Within r2SCAN, Mg3Rh4Sn (Im-3m) is found to have a formation enthalpy of -0.63 eV per atom.
stannite Ag2CdGeSe4 (I-42m) was studied in r2SCAN, where its formation enthalpy equals -0.37 eV per atom.
rhodium tin oxide (RhSn7O16) (R-3, rhombohedral) was studied in r2SCANh, where its formation enthalpy equals -1.62 eV per atom.
gallium(III) telluride (Cc, monoclinic) was studied in r2SCAN+rVV10, where its formation enthalpy equals -0.38 eV per atom. In experiments on Ga2Te3 (F-43m), the formation enthalpy is -199 kJ/mol (298 K, calorimetry).
Within r2SCAN, the (010) surface of Y3IrO (Cmcm) is found to have a surface energy of 0.88 J m⁻².
sodalite-type tetracalcium trialuminate was studied in r2SCAN, where its electronic dielectric permittivity εel (r2SCAN meta-GGA) equals 2.60.
Within r2SCAN, lanthanum yttrium oxide (Ibca, orthorhombic) is found to have a bulk modulus K of 130 GPa.
Within r2SCAN, gadolinium tantalate (P2/c, monoclinic) is found to have a formation enthalpy of -3.52 eV per atom.
copper magnesium tin telluride (Cu2MgSnTe4) (I-42m, tetragonal) was studied in an optimally tuned hybrid (PBE-based, with a spin-orbit correction), where its computed smallest vertical gap minus fundamental gap at the optimally tuned hybrid level equals 0.00 eV.
Fe3Co3Ge2 (Pmmm) was studied in r2SCAN, where its mean E_vac for a set of vacancies equals 0.65 eV.
Within r2SCAN+rVV10, lithium manganese iodide (LiMnI3) (C2/m, monoclinic) is found to have a shear modulus μ of 6 GPa and a Young's modulus E of 16 GPa.
Within r2SCAN, a neutral vacant zinc site (Va_Zn) in silver zinc indium selenide (AgZnInSe3) (Cm, monoclinic) (Zn-rich) is found to have a formation enthalpy of 2.12 eV.
In2GeTe (I-42d) was studied in r2SCAN+rVV10, where its minimum swap energy ΔE_swap over pairs of unlike atoms equals 0.53 eV.
A (013)-oriented surface of MgNiIr intermetallic (Imma, orthorhombic) was studied in r2SCAN+rVV10, where its work function Φ equals 4.37 eV.
Within G₀W₀@r2SCAN, CoMn2O4 (I41/amd) (start: r²SCAN) is found to have a G₀W₀(r²SCAN) bandgap of 1.78 eV, a minimum direct quasiparticle gap within a single spin channel (G_0W_0, r²SCAN starting point) of 1.79 eV, a CBM spin splitting (G0W0, r²SCAN starting point) of 0.00 eV and a valence band edge spin splitting (G0W0 on r2SCAN) of 0.00 eV.
Within r2SCAN+rVV10, a neutral Sn vacancy in Ag2HgSnTe4 (I-42m) (Sn-rich) is found to have a formation enthalpy of 2.55 eV.
Within r2SCAN, MnIr2 intermetallic (C2/m, monoclinic) is found to have a bulk modulus K of 257 GPa.
A (201)-oriented surface of ThFe2Co3 intermetallic (Cmmm, orthorhombic) was studied in r2SCAN, where its surface energy equals 1.85 J m⁻².
Within r2SCAN+U, lanthanum molybdenum oxide (La5Mo2O12) (C2, monoclinic) is found to have a surface oxygen vacancy formation energy of 4.12 eV.
Zr3Fe4Si4 (Immm) was studied in r2SCAN, where its maximum on-site magnetic moment equals 2.22 μ_B, its net magnetization equals 0.00 T, its magnitude of the spin polarization at the Fermi level equals 0.00 % and its energy advantage of parallel spin alignment over the best alternative arrangement equals -24 meV per magnetic atom.
Ti3PdZn2 (P4/mmm) was studied in r2SCAN+rVV10, where its bulk modulus K equals 133 GPa.
Within r2SCAN+rVV10, MgPtIn intermetallic (Pnma, orthorhombic) is found to have a V/N of 18.5 A^3/atom.
Within r2SCAN+rVV10, Li2TeCl6 (P321, trigonal) is found to have a V/N of 22.6 A^3/atom.
A neutral vacant silicon site (Va_Si) in BiLiSiO4 (Pna21, orthorhombic) (Si-rich) was studied in r2SCAN, where its formation enthalpy equals 11.68 eV.
A (102)-oriented surface of Fe2Pt intermetallic (I4/mmm, tetragonal) was studied in r2SCAN, where its surface energy equals 2.09 J m⁻².
Within the Bethe-Salpeter equation (on r2SCAN's bands), layered lithium niobite (gap: HSE06) is found to have a Bethe-Salpeter binding energy Eb of the first singlet exciton of 0.182 eV, a first bright exciton energy above S1 of 0.000 meV, a splitting between the lowest singlet and the first non-dark singlet of 0.000 meV, a total oscillator strength f_tot of the first bright exciton of 1.99 per nm³, an oscillator strength of the first bright exciton along its strongest polarization direction of 3.0 per nm³ and an E(S1) − E(T1) of 57.5 meV.
Within HSE06, lithium strontium orthosilicate (P3121, trigonal) is found to have a computed smallest direct gap of 6.68 eV.
Within r2SCAN, MgZn4Se5 (I-4) is found to have a V/N of 23.4 A^3/atom.
Within r2SCAN, against HSE06's band edges, mercury incorporated on the aluminum sublattice (Hg_Al) in wurtzite aluminum nitride (P63mc, hexagonal) is found to have an EC − ED of 4.80 eV, an acceptor ionization energy of 1.52 eV and an energy separation between the deepest defect level and the nearest band edge of 1.52 eV.
magnesium cobalt silicide (Mg2Co3Si) (R-3m, rhombohedral) was studied in r2SCAN, where its bulk modulus K equals 129 GPa.
silver zinc indium sulfide (AgZn3InS5) (P1, triclinic) was studied in the study of doping limits (r2SCAN, against HSE06's band edges), where its CBM energy minus n-type Fermi-level pinning energy equals 0.62 eV, its p-type doping limit relative to the valence band maximum equals 0.73 eV and its larger of the doping-limit offsets EC − E_lim(n) and E_lim(p) − EV equals 0.73 eV.
Within r2SCAN+rVV10, against HSE06's band edges, nitrogen incorporated on the hydrogen sublattice (N_H) in AcH2I (P-3m1, trigonal) is found to have an acceptor ionization energy of 2.51 eV and an energy separation between the deepest defect level and the nearest band edge of 1.01 eV.